Simulation summary

| Crystal | Space group | Case | Functional | Remark | Result |
|---|---|---|---|---|---|
| Ru2Al3 intermetallic | I4/mmm, no. 139 | rhenium impurity atoms dissolved, rich limits from the elemental reference phases or the onset of spontaneous vacancy formation, neglecting secondary compound phases | PBEsol on r2SCAN geometries | the same calculation in r2SCAN missed its lab check | equilibrium activation energy for diffusion by the Ru vacancy mechanism, relative to its most stable site (Ru-rich limit) 6.36 eV; equilibrium activation energy Q for diffusion via Al vacancies in the Ru-rich limit, measured from its lowest-energy site 2.81 eV; equilibrium activation energy Q for diffusion via Ru vacancies in the Al-rich limit, measured from its lowest-energy site 3.50 eV; equilibrium activation energy for diffusion by the Al vacancy mechanism, relative to its most stable site (Al-rich limit) 5.54 eV |
| ruthenium silicide RuSi | Pm-3m, no. 221 | cobalt impurity atoms dissolved, rich limits from the elemental reference phases or the onset of spontaneous vacancy formation, neglecting secondary compound phases | RPBE on r2SCAN geometries | the same calculation in r2SCAN missed its lab check; a structure wasn't relaxed in its final electronic state; this route is in doubt | equilibrium activation energy for diffusion by the Ru vacancy mechanism, relative to its most stable site (Ru-rich limit) 4.41 eV; equilibrium activation energy Q for diffusion via Ru vacancies in the Si-rich limit, measured from its lowest-energy site 3.94 eV |